According to HSE06-D3(BJ)//r2SCAN+rVV10 with a ωB97M-V cluster correction, the reaction O-SiCl3* + OH → O-SiCl2(OH)* + Cl (ligand's substitution by a radical; following O-H* + SiCl4 → O-SiCl3* + HCl; the grafted Si is bonded to one O of the surface) on SiO2(101) (α-cristobalite, 4.9 single silanols/nm²) (1.63 nm² cell) (remark: not checked against measurements) has an adsorption energy before reaction (negative if bound) of -0.08 eV, a reaction energy (from the separated reactants to the separated products) of -0.95 eV, a reaction energy (from the separated reactants to the adsorbed products, before desorption) of -1.24 eV and a desorption energy of the gaseous product of 0.30 eV.
At the rev-vdW-DF2//r2SCAN+rVV10 level, the reaction SiH3CH3(g) + H* → SiH2CH3* + H2(g) (exchange with a surface group; the two bonds swap partners) at a surface Ge atom on H-passivated Ge(110) (1.36 nm² cell) (remark: not checked against measurements) shows an adsorption energy before reaction (negative if bound) of -0.19 eV, a reaction energy (from the separated reactants to the separated products) of -0.31 eV, a reaction energy (from the separated reactants to the adsorbed products, before desorption) of -0.35 eV and a desorption energy of the gaseous product of 0.04 eV.